Calculated properties

| Compound | System | Theory | Remark | Result |
|---|---|---|---|---|
| amorphous Si52N56H16 (a model of Si-rich SiN:H at 13 at.% H concentration) | reaction Si-N + HF → Si-F + H-N of one molecule with one Si-N bond, at one 1.75 Å bond picked for a low transition state, with the attacked Si bonded to 3 N and 1 Si, and the leaving N to 3 Si at angles of 113° and 116° to the bond, before the molecule comes | r2SCAN+rVV10 | the glass is a bond-switching model | QTAIM charge of the attacked Si center 2.25 e; Bader charge of the leaving nitrogen -2.31 e |
| amorphous Si28B6P4O75 (BPSG, 3 B : 2 P : 14 Si) | reaction Si-O + H2 → Si-H + H-O of one molecule with one Si-O bond, at one 1.62 Å bond picked for a low product, with the attacked Si bonded to 4 O, and the leaving O to 1 B and 1 Si at an angle of 121° to the bond, before the molecule comes | r2SCAN+rVV10 | the glass is a bond-switching model | QTAIM charge of the attacked Si center 3.26 e; Bader charge of the leaving oxygen -1.61 e |